When neutral interstitial Sc (Sc(i)) in Sc5In2Al in I4/mmm (32-atom supercell, elemental reference states) is calculated with DFT (r2SCAN), the formation energy is 1.83 eV. We ran PET-OMAD-S (machine-learned potential) on a neutral Ti vacancy defect (Vac(Ti)) (site 2 of 5) in Ti7WCu8 in Amm2 (32-atom supercell, elemental reference states) and found that its formation energy is 2.91 eV. When a neutral Co vacancy defect (Vac(Co)) in Zr3Co2In3 in P31m (24-atom supercell, elemental reference states) is calculated with PET-OMat-S (machine-learned potential), the formation energy is 1.03 eV. When a neutral Au vacancy (next to 1 Au and 7 In) in Au3In4 in C2/m (28-atom cell, Au-rich) is calculated with DFT (r2SCAN), the formation energy is 1.20 eV. When a neutral Ti vacancy defect (Vac(Ti)) (14-fold site) in Ti6CoGa2 in P-62m (27-atom supercell, elemental reference states) is calculated with DFT (r2SCAN), the formation energy is 2.96 eV. When neutral F at an interstitial site (F(i)) in Zr2WMoS8 in Pmm2 (24-atom supercell, elemental reference states) is calculated with r2SCAN+D3(BJ) (remark: doubtful: the cell, or its vacuum, may be too small for this result), the formation energy is -1.61 eV. We ran DFT (r2SCAN) on neutral Ta on the Ti site (Ta(Ti)) in Ti2TaSn in P4/mmm (32-atom supercell, elemental reference states) and found that its formation energy is 0.35 eV. When a neutral Ba vacancy defect (Vac(Ba)) in Ba2ZrFeO6 in I4/mmm (30-atom supercell, elemental reference states) is calculated with DFT-PBEsol, the formation energy is 7.00 eV. We ran DFT-PBEsol on neutral Si on the P site (Si(P)) in Ca2Cu4Si3P in P4mm (40-atom supercell, elemental reference states) and found that its formation energy is 0.70 eV. When a neutral Ta-on-W antisite (next to 4 Ta, 1 V and 9 W) in TaVW4 in P4/mmm (24-atom cell, from the pure elements) is calculated with LAK (remark: doubtful: it includes the strain energy of another functional's geometry), the formation energy is 0.42 eV. When a neutral Se vacancy defect (Vac(Se)) (4-fold site) in K3BiAs6Se12 in P-3 (44-atom supercell, elemental reference states) is calculated with AM05 (remark: doubtful: it includes the strain energy of another functional's geometry), the formation energy is 1.11 eV. We ran DFT-PBEsol on a neutral Mo vacancy in Ti2TaMoSi4 in Pmm2 (32-atom cell, from the pure elements) and found that its formation energy is 2.27 eV. When a neutral Se vacancy defect (Vac(Se)) (site 1 of 4) in CdZn4Se4Te in Cm (30-atom supercell, elemental reference states) is calculated with DFT (r2SCAN), the formation energy is 3.36 eV. When neutral Ca on the Zn site (Ca(Zn)) (5-fold site) in Ca2Au4Zn3Sn in P-4m2 (30-atom supercell, elemental reference states) is calculated with PET-OMAD-S (machine-learned potential), the formation energy is 0.52 eV. When neutral F at an interstitial site (F(i)) in Hf3S5Te in P31m (27-atom supercell, elemental reference states) is calculated with optB88-vdW (remark: doubtful: it includes the strain energy of another functional's geometry), the formation energy is -2.05 eV. We ran PET-OMat-S (machine-learned potential) on neutral Bi on the Ni site (Bi(Ni)) (site 3 of 3) in Y4Ni3Bi8 in P-4m2 (30-atom supercell, elemental reference states) and found that its formation energy is 2.24 eV. We ran OFR2 on neutral Si on the Sn site (Si(Sn)) (site 4 of 6) in ordered Sn0.6Ge0.1Si0.3 in P1 (30-atom supercell, elemental reference states) (remark: doubtful: it includes the strain energy of another functional's geometry) and found that its formation energy is 0.02 eV. When a neutral Pd vacancy defect (Vac(Pd)) (14-fold site) in Zr3Pd2Zn in P4mm (24-atom supercell, elemental reference states) is calculated with DFT-PBEsol, the formation energy is 2.22 eV. We ran mBEEF on a neutral Al vacancy defect (Vac(Al)) (site 2 of 5) in Ga3Al5P6As2 in Pm (32-atom supercell, elemental reference states) (remark: doubtful: it includes the strain energy of another functional's geometry) and found that its formation energy is 5.70 eV. When a neutral Nb vacancy defect (Vac(Nb)) in Li3Ba2NbN4 in C2/c (60-atom supercell, elemental reference states) is calculated with SevenNet-l3i5+D3(BJ) (machine-learned potential) (remark: doubtful: a label or description may not fit the structure that was computed), the formation energy is 9.13 eV. We ran DFT-PBEsol on neutral Cu at an interstitial site (Cu(i)) in Pb7S5SeTe in Cm (42-atom supercell, elemental reference states) (remark: doubtful: it relaxed to a cell whose proportions differ from the given one's by over 8%) and found that its formation energy is 0.96 eV. We ran DFT (r2SCAN) on a neutral Hf vacancy defect (Vac(Hf)) (site 2 of 4) in Hf4Ti2CN5 in P1 (24-atom supercell, elemental reference states) and found that its formation energy is 2.95 eV. When neutral In on the Pd site (In(Pd)) in Ti2Pd2Au2InAl in P-4m2 (32-atom supercell, elemental reference states) is calculated with MACE-MPA-0 (machine-learned potential), the formation energy is 1.80 eV. When a neutral O vacancy (next to 1 Al and 1 Si) in Ca3Al3Si2TaO14 in P321 (46-atom cell, from the pure elements) is calculated with vdW-DF-cx (remark: doubtful: it includes the strain energy of another functional's geometry), the formation energy is 5.83 eV.